{"compound": "UHg2", "space_group": "P6/mmm, no. 191", "method": "DFT (LDA)", "softest optical mode frequency at q = 0 (negative if unstable) [cm-1]": 50.38}
{"compound": "Hf2OsIn", "space_group": "P4/mmm, no. 123", "method": "HSE12", "softest optical mode frequency at q = 0 (negative if unstable) [cm-1]": 62.24}
{"compound": "Ba2FeF6", "space_group": "I4/mmm, no. 139", "method": "MACE-MPA-0 (machine-learned potential)", "remark": "doubtful: it relaxed to a cell whose proportions differ from the given one's by over 8%", "softest optical mode frequency at q = 0 (negative if unstable) [cm-1]": 41.03}
{"compound": "Cs2LiNF6", "space_group": "Fm-3m, no. 225", "system": "at 3 GPa", "method": "DFT-HSE06", "softest optical mode frequency at q = 0 (negative if unstable) [cm-1]": -431.6}
{"compound": "MoCo2Ni", "space_group": "I4/mmm, no. 139", "method": "EAM (force field)", "remark": "doubtful: it relaxed to a cell whose proportions differ from the given one's by over 8%", "softest optical mode frequency at q = 0 (negative if unstable) [cm-1]": 140.3}
{"compound": "C7H6BrN3O4S2", "space_group": "P1", "method": "rVV10", "remark": "doubtful: the cell isn't fully relaxed", "softest optical mode frequency at q = 0 (negative if unstable) [cm-1]": 51.67}
{"compound": "H8As2ClF", "space_group": "F-43m, no. 216", "method": "DFT-PBEsol", "softest optical mode frequency at q = 0 (negative if unstable) [cm-1]": -131.7, "⟨ε_∞⟩": 3.804, "long-wavelength index of refraction (isotropic average)": 1.950, "refractive index difference n_e − n_o": 0.000}
{"compound": "cubic ZrO2", "space_group": "Fm-3m, no. 225", "method": "DFT-PBEsol", "softest optical mode frequency at q = 0 (negative if unstable) [cm-1]": 247.4, "⟨ε_∞⟩": 5.848, "long-wavelength index of refraction (isotropic average)": 2.418, "refractive index difference n_e − n_o": 0.000, "measured": "electronic permittivity 4.8 (cubic), refractive index 2.1503 (cubic, at 643.847 nm, 298 K, yttria-stabilised cubic zirconia); ZrO2 (baddeleyite, P21/c): size of the birefringence 0.07 (greatest minus least index)"}
{"compound": "Mn2NiSn", "space_group": "P4/mmm", "method": "DFT-PBEsol", "softest optical mode frequency at q = 0 (negative if unstable) [cm-1]": 129.1}
{"compound": "Mg3Zn3S2Se4", "space_group": "P3m1, no. 156", "method": "DFT-PBEsol", "softest optical mode frequency at q = 0 (negative if unstable) [cm-1]": 32.82, "⟨ε_∞⟩": 5.651, "long-wavelength index of refraction (isotropic average)": 2.377}
{"compound": "C8H6I4", "space_group": "P-1, no. 2", "system": "at 1.5 GPa", "method": "PET-OMAD-S+D3(BJ) (machine-learned potential)", "softest optical mode frequency at q = 0 (negative if unstable) [cm-1]": 42.72}
{"compound": "ZrSi4C5", "space_group": "P3m1, no. 156", "method": "GFN1-xTB (tight binding)", "softest optical mode frequency at q = 0 (negative if unstable) [cm-1]": 52.78}